{"compound": "gas-phase ligand exchange between Al(C2H5)2Cl and Zn(C2H5)2 to form Al(C2H5)3 and Zn(C2H5)Cl", "method": "ωB97X-D3(BJ)", "reacting Al-Cl bond length in reactant 1 [Å]": 2.11, "MBO of the reacting Al–Cl bond in reactant 1": 1.14, "q(Al) (Hirshfeld, reactant 1) [e]": 0.56, "bond distance d(Zn–C) (reactant 2, reacting bond) [Å]": 1.96, "Mayer's bond order for the reacting zinc-carbon bond in the second-listed reactant": 0.97, "Hirshfeld (stockholder) charge of zinc in the second reactant [e]": 0.48}
{"compound": "TS of the ligand exchange ReCl5(g) + Al(CH3)3(g) → Re(CH3)Cl4(g) + Al(CH3)2Cl(g)", "system": "step 2 of 2 along the triplet reaction coordinate", "method": "ωB97X-D3(BJ)", "distance between the Al and Cl atoms that become bonded in the reaction [Å]": 2.14, "Mayer bond order of the Al–Cl bond formed in the reaction": 1.05}
{"compound": "gas-phase ligand exchange Ni(tmeda)Cl2 + Al(C2H5)3 → Ni(tmeda)(C2H5)Cl + Al(C2H5)2Cl", "system": "tmeda: tetramethylethylenediamine", "method": "ωB97X-D3(BJ)", "d(Al–Cl) of the new bond in the second product [Å]": 2.11, "Mayer bond order of the new Al-Cl bond in the second product": 1.14, "Al Hirshfeld charge (product 2) [e]": 0.56}
{"compound": "the reactant complex of the gas-phase ligand exchange Hf(CH3)Cl3 + Al(CH3)3 → Hf(CH3)2Cl2 + Al(CH3)2Cl", "system": "singlet", "method": "ωB97X-D3(BJ)", "distance between the Al and Cl atoms that become bonded in the reaction [Å]": 4.21, "Mayer bond order of the Al–Cl bond formed in the reaction": 0.00}